- half-monolayer (2×1) phase of O in triply coordinated sites on Mo(110), surface Mo atom (bonded to O and 10 Mo, and to 2 C of the adsorbate; 1.0 Å below the adsorbate-free surface's top heavy atom) beside intact adsorbed (benzene)(1,3-cyclohexadiene)ruthenium, surface coverage 0.89 nm⁻²: r2SCAN ΔSCF on r2SCAN+rVV10 geometries (remark: its lab check passed, but had no case like this; partly dissociated, with a bond stretched by over 18%; at best metastable, as a reacted form is lower) Mo 3d5/2 core-level binding energy relative to E_F (calibrated against one experimental peak) 227.99 eV, Mo 3d5/2 binding energy shift relative to the substrate peak 0.10 eV, initial-state contribution to the substrate-referenced molybdenum 3d5/2 binding-energy shift 0.19 eV, final-state contribution to the Mo 3d5/2 core-level shift relative to the substrate peak -0.09 eV